{"compound": "paraelectric Al2BaO4", "system": "P atom occupying an O lattice site (5-fold site), 1 in 24", "method": "DFT (PBEsol)", "net μ_spin per cell [Bohr magnetons]": 1, "largest on-site spin moment [Bohr magnetons]": 0.404}
{"compound": "B-V2O5", "space_group": "C2/c", "system": "Se substituting for V, 1 in 8", "method": "r²SCAN+rVV10", "net μ_spin per cell [Bohr magnetons]": 1, "largest on-site spin moment [Bohr magnetons]": 0.120}
{"compound": "Ga3In3As2Sb4", "space_group": "P3m1", "system": "neutral missing In atom (site 1 of 3), 36-atom cell", "method": "r²SCAN+D3(BJ)", "remark": "doubtful", "net μ_spin per cell [Bohr magnetons]": 0.333, "largest on-site spin moment [Bohr magnetons]": 0.047}
{"compound": "AgLiCl2", "space_group": "I-42d", "system": "neutral missing Cl atom, 32-atom cell", "method": "DFT (PBEsol)", "net μ_spin per cell [Bohr magnetons]": 1, "largest on-site spin moment [Bohr magnetons]": 0.122}
{"compound": "Zn4Cd3O7", "space_group": "R3m", "system": "neutral missing Zn atom (site 3 of 4), 42-atom cell", "method": "DFT (PBEsol)", "remark": "doubtful: the moment doesn't fit the electron count, so bands are partly filled on this k-mesh", "net μ_spin per cell [Bohr magnetons]": 1.837, "largest on-site spin moment [Bohr magnetons]": 0.302}
{"compound": "BiSbSTe2", "space_group": "P1", "system": "neutral missing Sb atom (6-fold site), 30-atom cell", "method": "DFT-LDA", "remark": "doubtful", "net μ_spin per cell [Bohr magnetons]": 0.469, "largest on-site spin moment [Bohr magnetons]": 0.191}
{"compound": "ordered In0.5Al0.5As0.25Sb0.75", "space_group": "P-4m2", "system": "neutral Sb on the In site, 32-atom cell", "method": "DFT (r2SCAN)", "net μ_spin per cell [Bohr magnetons]": 0.000, "largest on-site spin moment [Bohr magnetons]": 0.000}
{"compound": "chalcopyrite CuAlSe2", "space_group": "I-42d", "system": "Pt substituting for Cu, 1 in 8", "method": "HLE17", "net μ_spin per cell [Bohr magnetons]": 0.993, "largest on-site spin moment [Bohr magnetons]": 0.488}
{"compound": "Pb5Mg2S7", "space_group": "C2/m", "system": "Sb atom occupying a S lattice site (site 1 of 4), 1 in 21", "method": "hybrid DFT (HSE06)", "remark": "doubtful", "net μ_spin per cell [Bohr magnetons]": 0.010, "largest on-site spin moment [Bohr magnetons]": 0.004}
{"compound": "H4MnPO5F", "space_group": "P-1", "system": "Fe atom occupying a Mn lattice site, 1 in 4", "method": "MGGAC", "net μ_spin per cell [Bohr magnetons]": 18.92, "largest on-site spin moment [Bohr magnetons]": 4.629}
{"compound": "CaSrSi", "space_group": "P31m", "system": "neutral N interstitial, 27-atom cell", "method": "GAM", "remark": "doubtful", "net μ_spin per cell [Bohr magnetons]": 0.064, "largest on-site spin moment [Bohr magnetons]": 0.005}
{"compound": "VAg2AsO6", "space_group": "P-1", "system": "Ti atom occupying a vanadium lattice site, 1 in 4", "method": "r²SCAN+D3(BJ)", "net μ_spin per cell [Bohr magnetons]": 1, "largest on-site spin moment [Bohr magnetons]": 0.175}